Q: What does MACE-MPA-0 (machine-learned potential) give for a neutral aluminum vacancy defect (site 2 of 5) in ordered AlAs0.4Sb0.6 (Cm, No. 8) (70-atom supercell, referenced to the pure elements)?
A: The formation energy is 2.13 eV.

Task: estimate the r2SCAN meta-GGA result for Sc2CuS2Te2O14 (P-1, No. 2).
Answer: maximum atom-resolved spin moment 0.675 μB

Q: What does rVV10 give for a 2D sheet of SnTiNb2S8 (Cm, No. 8) (1 ML)?
A: The formation enthalpy is -0.93 eV atom⁻¹.

Q: What does MS0 give for a sheet of CdI2-type VBr2 (P-3m1) (4 layers) (remark: not the ground state)?
A: The E_vac − E_VBM is 5.28 eV.

Q: What does AM05 give for a neutral magnesium antisite on the indium site in Mg3La3AuIn2 (P31m, No. 157) (supercell of 27 atoms)?
A: The electronic density of states near the Fermi level (within about 0.4 eV) is 0.881 states/eV per atom.

Q: What does optPBE-vdW give for the (10-11) surface of Pd2AuSn4 (R-3m) (7.5 Å film) (remark: doubtful: it includes the strain energy of another functional's geometry)?
A: The surface energy σ is 0.72 J/m².

Q: What does BLYP give for TiFeAs (P-62m, No. 189)?
A: The electronic density of states near the Fermi level (within about 0.4 eV) is 0.841 states/eV per atom.

Q: What does r2SCAN meta-GGA give for CaTlBr3 (P2_1/m, No. 11)?
A: The m_h* (harmonic average over directions) is 0.985 mₑ.